At the HSE06-D3(BJ)//r2SCAN+rVV10 with a CCSD(T) cluster correction level, the reaction PHC(CH3)3* → PH2* + CH2C(CH3)2(g) (β-hydride elimination; the group's β H atom goes to the P atom that bore the alkyl) at the two atoms of one dimer (Ge-PHC(CH3)3 and Ge-H) on otherwise H-terminated Ge(001)-(2×1) (slab model with a 2.56 nm² lateral cell) (remark: not checked against measurements) shows a net reaction energy to the desorbed, separated products of 1.26 eV, a surface reaction energy excluding product desorption of 1.00 eV and a desorption energy of the gaseous product of 0.25 eV. At the r2SCAN+rVV10//rev-vdW-DF2 level, the elementary step CHC* → C2* + H* on the Al/Cu-terminated η2-CuAl(001) surface, with cell axes ordered b < c < a (remark: not checked against measurements) shows a ΔE_rxn (species adsorbed separately) of 0.19 eV. According to RPBE//rev-vdW-DF2, the splitting of surface-bound Si₂H₆ into 2 surface-bound SiH₃ fragments on rhodium(211) with a pre-existing chlorine coverage of 5.6 atoms per nm² (slab area 1.07 × 10⁻¹⁴ cm² per cell) (remark: not checked against measurements; an adsorbed state may be short-lived; only a state on top of the layer, and a chemisorbed one may have been missed; it may split as it lands) has a ΔE_rxn (species adsorbed separately) of -2.56 eV. According to optB88-vdW//rev-vdW-DF2, the reaction Al(CH3)2ClI* → Al(CH3)ClI* + CH3* on Al-terminated D023-ZrAl3(110) (remark: this method puts whole depositions too far uphill) has a ΔE_rxn (species adsorbed separately) of -0.33 eV. At the rev-vdW-DF2//r2SCAN+rVV10 level, the etch step (*N)2(*NH)Si(SH) + HF(g) + H2O(g) → (*N)2SiF(SH) + *NH2 + H2O(g) (HF breaking the Si-N back bond (to *NH), with H2O as the proton's relay) on β-Si₃N₄(0001) slab capped with 6.0 NH₂/nm² and 6.0 NH/nm² (simulation box with 1.50 nm² in-plane area) (remark: not checked against measurements; other bonds change too) shows an E(separated products) − E(separated reactants) at the best site found of 1.24 eV. At the RPBE//rev-vdW-DF2 level, cyclo[C(CH₂)CCCHCH(O)]_ads → cyclo[C(CH)CCCHCH(O)]_ads + H_ads at the iridium (100) surface (remark: not checked against measurements) shows a ΔE_rxn (species adsorbed separately) of 0.41 eV. According to r2SCAN+rVV10//rev-vdW-DF2, the surface dissociation step PH₂* + * → PH* + H* on Al/Ru-terminated RuAl(110) (remark: not checked against measurements; the slab's lower magnetic state isn't used) has a ΔE_rxn (species adsorbed separately) of -0.39 eV. According to rev-vdW-DF2//r2SCAN+rVV10, the reaction C(CH3)3* → H* + CH2C(CH3)2(g) (β-hydride elimination; the group's β H atom goes to the As atom that bore the alkyl) at two atoms of one trimer (As-C(CH3)3 and bare As) on otherwise clean GaAs(111)B-2×2 (slab model with a 1.66 nm² lateral cell) (remark: not checked against measurements; other bonds change too; the initial surface has a lower form) has a net reaction energy to the desorbed, separated products of 0.97 eV and a surface reaction energy excluding product desorption of 0.67 eV. At the optB88-vdW//rev-vdW-DF2 level, the reaction Hf(MeCp)(NH)* → Hf(NH)* + (MeCp)* on Hf/N-terminated HfN(100) (remark: this method puts whole depositions too far uphill) shows a ΔE_rxn (species adsorbed separately) of 1.02 eV. At the r2SCAN+rVV10 level, the reaction O-H* + O-Ta(NtBu)(NEt2)2* → (O)2Ta(NtBu)(NEt2)* + HNEt2 (later ligand exchange; following O-H* + Ta(NtBu)(NEt2)3 → O-Ta(NtBu)(NEt2)2* + HNEt2; the grafted Ta is bonded to one O and two OH of the surface) on hydroxylated α-Al2O3(0001), with 15.3 bridging OH per nm² (1.37 nm² cell) (remark: not checked against measurements) shows an E(separated products) − E(initial state) of 1.91 eV, a reaction energy, separated-product limit, at the best site found of 0.20 eV, a ΔE_rxn to the adsorbed products, prior to product desorption of 0.03 eV and a desorption energy of the gas-phase product of 1.88 eV. According to RPBE//rev-vdW-DF2, the reaction AlH2(Cp)* → AlH2* + (Cp)* on Al-terminated NiAl(100) (remark: this method puts whole depositions too far uphill; an adsorbate's ring lies on the surface, and has nearly left its metal) has a ΔE_rxn (species adsorbed separately) of -0.63 eV. At the optB88-vdW//rev-vdW-DF2 level, SiClCH₃* → SiCH₃* + Cl* on the Si-terminated Mo₅Si₃(110) surface (remark: not checked against measurements) shows a ΔE_rxn (species adsorbed separately) of -0.34 eV. According to RPBE//rev-vdW-DF2, H₂(a) → 2 H(a) over Mo(321) predosed with Cl to 7.2 atoms/nm² (slab area 1.11 × 10⁻¹⁴ cm² per cell) (remark: not checked against measurements) has a ΔE_rxn (species adsorbed separately) of -0.64 eV. At the rev-vdW-DF2//r2SCAN+rVV10 level, the reaction O-H* + O-SnBr3* → (O)2SnBr2* + HBr (later ligand exchange; following O-H* + SnBr4 → O-SnBr3* + HBr; the grafted Sn is bonded to one O of the surface) on amorphous SiO2 with 4.1 OH per nm² (1.45 nm² cell) (remark: not checked against measurements; one patch of a glass that a learned potential made) shows a net reaction energy to the desorbed, separated products of 1.23 eV, a surface reaction energy excluding product desorption of 0.91 eV and a desorption energy of the gaseous product of 0.33 eV. According to optB88-vdW//rev-vdW-DF2, the reaction Ti(CH3)2(Cp)* → Ti(CH3)2* + (Cp)* on Si-terminated TiSi(210) (axes b < c < a) (remark: this method puts whole depositions too far uphill) has a ΔE_rxn (species adsorbed separately) of 0.45 eV. At the optB88-vdW//rev-vdW-DF2 level, the dissociation of adsorbed SiCl₃I into adsorbed SiCl₂I and Cl on Mo/Si-terminated tetragonal MoSi₂(110) (remark: not checked against measurements) shows a ΔE_rxn (species adsorbed separately) of -0.60 eV. According to optB88-vdW//rev-vdW-DF2, the reaction Co(CH2CHCH2)(CO)3* → Co(CH2CHCH2)(CO)2* + CO* on Co(0001) (remark: this method puts whole depositions too far uphill; a ligand is bound by another atom than usual) has a ΔE_rxn (species adsorbed separately) of -0.48 eV. According to PBE0-D3(BJ) on r2SCAN+rVV10 geometries, the reaction Zr-O + HCl → Zr-Cl + H-O of one molecule with one Zr-O bond in amorphous Zr2Al2O7 (at one 2.06 Å bond picked for a low transition state, with the attacked Zr bonded to 7 O, and the leaving O to 1 Al and 2 Zr at angles of 101° and 137° to the bond) (remark: the same calculation in r2SCAN+rVV10 missed its lab check on reaction energies; a learned potential made the glass; other bonds change too; the search is unsure in glasses with a metal; the molecule falls apart with no barrier; the attacked bond doesn't fully break) has a reaction energy ΔE referenced to the isolated molecule and the bare glass, negative if favorable of -0.35 eV. At the HSE06-D3(BJ)//r2SCAN+rVV10 level, the etch step (*N)(*O)2SiF + HF(g) + NH3(g) → (*N)(*O)SiF2 + *OH + NH3(g) (HF breaking the Si-O back bond, with NH3 as the proton's relay) on a-Si₂N₂O with coverages of 1.7 nm⁻² for NH₂, 3.4 nm⁻² for OH and 3.4 nm⁻² for NH (reacting Si with initial Si–F 1.59 Å, Si–O 1.62 and 1.62 Å and Si–N 1.70 Å, 1.62 Å bond cleaved, 1.18 nm² supercell) (remark: not checked against measurements; its edge-sharing tetrahedra may be unusually reactive; one patch of a glass that a learned potential made; one site of one small amorphous model; the surface is metastable, as it has a lower form) shows a ΔE (separated reactants → separated products) of -0.32 eV, a reaction energy before product desorption (relative to isolated reactants) of -1.19 eV and a desorption energy of the gas-phase product of 0.87 eV. According to RPBE//rev-vdW-DF2, the reaction SiH3Cl* → SiH2Cl* + H* on Ni/Si-terminated NiSi(111) precovered with 8.6 CO per nm² (1.16 nm² cell) (remark: not checked against measurements; the surface itself rearranges; the layer rearranges into a higher form than its reference, and a lower one may exist) has a ΔE_rxn (species adsorbed separately) of -0.22 eV. At the optB88-vdW//rev-vdW-DF2 level, the reaction Ni(CH2CHCH2)(Cp)* → Ni(Cp)* + CH2CHCH2* on Si-terminated NiSi2(111) precovered with 15.6 Ni per nm² (slab area 1.15 × 10⁻¹⁴ cm² per cell) (remark: this method puts whole depositions too far uphill) shows a ΔE_rxn (species adsorbed separately) of -0.42 eV. At the rev-vdW-DF2 level, the bond scission of adsorbed BH₃ that gives BH₂* and H* on platinum (111) (remark: not checked against measurements) shows a ΔE_rxn (species adsorbed separately) of -0.15 eV. At the optB88-vdW//rev-vdW-DF2 level, the dissociation of adsorbed cyclo[CH₂CH₂CHCHCH] into adsorbed CpH and H on the Si/Ti-terminated Ti₅Si₃(0001) surface (remark: not checked against measurements; the program warned about an electronic state) shows a ΔE_rxn (species adsorbed separately) of -0.85 eV. At the optB88-vdW//rev-vdW-DF2 level, the reaction CpH* → (Cp)* + H* on Al/Cu-terminated θ-CuAl2(101) (remark: not checked against measurements) shows a ΔE_rxn (species adsorbed separately) of -0.37 eV.